Calculated properties

With HISS+SOC, we obtain for the (100) surface plane of YRh2B2C (space group I4/mmm) (film thickness 9.4 Å) a mean density of states in a window of roughly ±0.2 eV centred on EF of 0.173 states/eV per atom.
Calculations on the (11-20) surface plane of V2GaC (space group P63/mmc) (film thickness 5.8 Å) with r²SCAN+SOC yield a mean density of states in a window of roughly ±0.2 eV centred on EF of 0.496 states/eV per atom.
With LDA, we obtain for the (010) surface plane of MgVO3 (space group Cmcm) (film thickness 15.2 Å) an EA of 4.0 eV.
With LDA, we obtain for the (100) surface plane of Cd4HgS4Te (space group Imm2) (film thickness 8.5 Å) a theoretical Eg^dir of 1.004 eV.
With r²SCAN+D3(BJ), we obtain for neutral antisite S on the Sn sublattice (site 3 of 3) in Sn3GeSSe7 (space group P3m1) (vs. pure elements, 48 atoms/cell) a formation energy E_f of 2.5 eV.
Calculations on the (001) surface of In2VO5 (space group Cmcm) (15.4 Å film) with r²SCAN+D3(BJ)-ATM (remark: doubtful: the gap is so narrow that the bands may be crossed or inverted) yield a theoretical energy band gap of 0.1 eV.
Calculations on Ca2CoCuN2 (space group Pmmm) with r²SCAN yield a largest on-site spin moment of 1.445 Bohr magnetons.
Calculations on ordered Cd0.5Zn0.5O (space group P3m1) with r²SCAN yield a length of lattice vector a of 3.394 Å and a cell length c of 16.91 Å.
With LDA, we obtain for neutral antisite In on the As sublattice in In4GaNAs4 (space group I-4) (vs. pure elements, 30 atoms/cell) (remark: doubtful: it includes the strain energy of another functional's geometry) a formation energy E_f of 2.0 eV.
Calculations on the (10-10) surface plane of La3CrAl3Ge2 (space group P-62m) (film thickness 6.2 Å) with HSE06 yield a net magnetic moment μ of 0.5 μB/atom.
With PET-OMAD-S (machine-learned potential), we obtain for Nb3S (space group Pm-3n) a G_Hill of 59.83 GPa, a Young's modulus (Voigt–Reuss–Hill average) of 159.7 GPa, a C11 of 260.9 GPa, a C12 of 111.1 GPa, a C44 of 51.46 GPa and an isotropic Poisson ratio (VRH) of 0.335.
Calculations on the (100) surface plane of LaHf2Ir2 (space group I4/mmm) (film thickness 8.9 Å) with vdW-DF yield a work function of 3.1 eV.
Calculations on the (100) surface plane of PdFeOTe (space group P4/nmm) (film thickness 5.8 Å) with PBEsol yield a nearest-neighbor distance averaged over all atoms of 2.276 Å, a slab thickness between the outermost nuclei of 3.841 Å and a shortest interatomic distance of 1.916 Å.
Calculations on the (10-11) surface plane of Ru2Rh (space group P-3m1) (film thickness 9.2 Å) with r²SCAN yield a mean density of states in a window of roughly ±0.2 eV centred on EF of 1.341 states/eV per atom.
With PBEsol, we obtain for the (010) surface plane of MgNiIn (space group Pnma) (film thickness 4.3 Å) (remark: doubtful) a mean density of states in a window of roughly ±0.2 eV centred on EF of 0.390 states/eV per atom.
Calculations on the neutral Pd vacancy (next to 1 Fe and 11 Pd) in FePd8 (space group I4/mmm) (Fe-rich environment, 27 atoms per supercell) with MACE-MPA-0 (machine-learned potential) yield a formation energy E_f of 1.3 eV.
With PBEsol, we obtain for a Se-on-B substitution in WB (tungsten monoboride) (space group C2/c) (sublattice concentration 1/14) a substitutional energy of 5.9 eV.
With r²SCAN, we obtain for the (10-10) surface plane of Ti3In3Al2 (space group P-62m) (film thickness 12.8 Å) a surface formation energy of 1.4 J m-2.
With PET-MAD-S 1.6 (machine-learned potential), we obtain for Sr2RhGa6 (space group P-3m1) a wavenumber of the lowest-lying optical phonon at the Brillouin zone centre (negative if imaginary) of 46.79 1/cm.
With PBEsol, we obtain for Cs2BaCdAs2 (space group P-4m2) a G_Hill of 8.97 GPa, a Young's modulus (Voigt–Reuss–Hill average) of 23.62 GPa, a C11 of 35.42 GPa, a C12 of 20.10 GPa, a C13 of 12.82 GPa and a C33 of 32.23 GPa.
With MACE-MPA-0 (machine-learned potential), we obtain for CdHg3S3Se (space group P1) a mean atomic volume of 28 Å3/atom.
Calculations on a Mg-on-W substitution in WAlO4 (space group C2/m) (x_Mg = 16.7%) with HSE06 yield a theoretical width of the largest electronic gap close to EF of 2.318 eV and a theoretical occupied-unoccupied gap of 2.318 eV.
With BEEF-vdW, we obtain for the (11-20) surface plane of ordered AlP0.5Sb0.5 (space group R3m) (film thickness 8.2 Å) an E_vac − E_VBM of 5.3 eV.
Calculations on the (010) surface of CaAs2 (space group P21/m) (3.8 Å film) with BLYP+D3(BJ) yield a theoretical energy band gap of 0.0 eV.